DFT results

Formula & Space group & Method & Electron effective mass m* [mₑ] \\
\hline
tetragonal InGaTe$_5$ & I$\bar{4}$ & r2SCAN & 0.23 \\